rhombohedral Al7Pd2Th3 [R-3m, No. 166] by r²SCAN => D_calc 7.66 g/cm^3, energy relative to the most stable decomposition products 7 meV/atom, cohesive energy per atom 4.96 eV/atom, DOS(EF) 0.43 per eV per atom
rhombohedral La4Ba3O9 [R3, No. 146] by r²SCAN => D_calc 5.83 g/cm^3, energy relative to the most stable decomposition products 55 meV/atom, cohesive energy per atom 6.26 eV/atom